Compound  Space group  System  Method  Remark  Result  experiment
AgCu$_2$SbS$_4$  I$\bar{4}$2m  -  r²SCAN  -  EPC constant λ at a p-type doping level of 0.1 holes/atom (r2SCAN) 0.29; r2SCAN logarithmically averaged phonon energy ħω_log at a doping of 0.1 holes per atom 13.7 meV; T$_c$ (anisotropic, r2SCAN, 0.1 holes/atom) 0.0 K; superconducting T$_c$ at 0.1 holes/atom (r2SCAN) 0.0 K  -
Ge$_5$Te$_6$  R$\bar{3}$m  -  GGA-PBEsol  -  mean atomic volume 26.2 Å3/atom  -
alpha-bismuth orthotantalate  -  -  HSE  -  calculated band gap 4.47 eV  BiTaO4 (phase not stated): band gap 2.7 eV
AgScSe$_2$  P3m1  -  r²SCAN  -  modulus of elasticity in shear 17 GPa; modulus of elasticity in tension 47 GPa  -
Ta$_4$Mo  I4/mmm  spin-orbit: if heavy  Eliashberg theory (on r²SCAN's linear response, with PBEsol's spin-orbit correction)  -  isotropic Eliashberg T$_c$ 6.2 K; anisotropic Eliashberg T$_c$ (r2SCAN, with any spin-orbit correction) 6.6 K; total EPC strength 0.87; ω$_{log}$ (r2SCAN, with any SOC correction) 12.4 meV; linear specific heat coefficient γ$_{el}$ (r2SCAN, incl. any SOC correction) 25.41 mJ/(mol K²); clean-limit London penetration depth (r2SCAN, with any spin-orbit correction) 37 nm  -
Hf$_4$ZrN$_5$  I4/m  (310) surface plane  GGA-PBEsol  -  surface energy per unit area 1.67 J/m²  -
AcGaO$_3$  Pm$\bar{3}$m  -  r²SCAN  -  ΔE$_f$ -2.96 eV atom⁻¹  -
CuInSeS  I2$_1$2$_1$2$_1$  -  HSE06 with spin-orbit coupling where it matters, averaged at 300 K, over all directions  -  average effective mass of holes with the HSE06 hybrid functional 0.89 m_0  -
PdAg$_2$  C2/m  -  r²SCAN  -  ΔE$_f$ -0.07 eV atom⁻¹  -
ScNb2B6  P6/mmm  -  r²SCAN  -  modulus of elasticity in shear 229 GPa; modulus of elasticity in tension 530 GPa  -
CuHg$_2$AlSe$_4$  I$\bar{4}$  -  HSE  -  aa component of the lattice thermal conductivity tensor at 300 K (phonon Boltzmann equation, DFT-HSE06) 1.05 W/m-K; lattice thermal conductivity along the b axis at 300 K from the Boltzmann transport equation with HSE06 1.05 W/m-K; c-axis κ$_l$ at T = 300 K obtained by solving the BTE at the HSE06 level 1.09 W/m-K; Λ$_{50}$ at 300 K (phonon BTE, HSE06) 83.9 nm; mean lattice contribution to the thermal conductivity at 300 K with all elements monoisotopic (Boltzmann equation, HSE06) 1.07 W/m-K; relative weight of four-phonon processes in the scattering of heat-conducting phonons at 300 K with the HSE06 hybrid functional 31 %  -
Al6C3N2  R-3m  temperature: 300  r²SCAN  -  r2SCAN-BTE phonon thermal conductivity at 300 K, maximised over all directions 25.42 W/m-K; Tr(κ$_L$)/3 of the isotopically pure material at 300 K (BTE, r2SCAN functional) 24.37 W/m-K; relative weight of four-phonon processes in the scattering of heat-conducting phonons at 300 K (r2SCAN Boltzmann transport) 6.9 %; phonon MFP at 50% of cumulative κ$_L$ at 300 K from the Boltzmann transport equation with r2SCAN 36.0 nm; aa component of the lattice thermal conductivity tensor at 300 K (BTE with r2SCAN force constants) 25.42 W/m-K; b-axis κ$_l$ at T = 300 K obtained by solving the BTE with the r²SCAN functional 25.42 W/m-K  -
pyrochlore Y$_2$Mn$_2$O$_7$  -  temperature: 300, mass of: Y, mass: 22.2  Boltzmann equation in r²SCAN+U, with Y's mass set to 22.2  without scattering by spins  r2SCAN+U phonon thermal conductivity in the b direction at 300 K from the Boltzmann transport equation with one element's atomic mass changed 9.27 W/m-K; phonon thermal conductivity in the c direction at 300 K from the BTE with r2SCAN+U force constants and an artificial mass for one element 9.27 W/m-K  -
LaPtIn  P$\bar{6}$2m  -  r²SCAN  -  density 10.35 g/cc; energy relative to competing phases -62 meV atom⁻¹; E$_{coh}$ 5.11 eV atom⁻¹; DOS at E$_F$ 0.79 per eV per atom  -
CdZnSi$_2$P$_4$  I$\bar{4}$  -  HSE  -  mean atomic volume 20.1 Å3/atom  -
ZrFe$_3$Ge$_2$  P2$_1$/m  -  r²SCAN  -  mean atomic volume 14.8 Å3/atom  -